[PET-MAD-S 1.6 (machine-learned potential)] ZrMoN2 (space group P-6m2): B_0 = 217 GPa